Calculated properties

Task: estimate the HSE06 hybrid DFT result for NaZrPO5 (space group #15) (+1.2% biaxial strain in the (001) plane).
Answer: theoretical lowest direct band-gap energy E_dir 5.905 eV and median ħω of optical transitions 11.96 eV

Q: What does TPSS give for NaGeP (space group #160)?
A: The theoretical lowest direct band-gap energy E_dir is 1.616 eV.